First-principles data

| crystal | symmetry | case | method | remark | average DOS within approximately ±0.4 eV of the Fermi level [states/eV per atom] |
|---|---|---|---|---|---|
| PtSeTe | No. 156 | indium-on-platinum substitution (In_{Pt}), 1-in-9 replacement | LDA | - | 0.305 |
| Sn3Si5 | P3m1 | P substituting for Si (site 4 of 5), 1 in 20 | LDA | doubtful | 0.224 |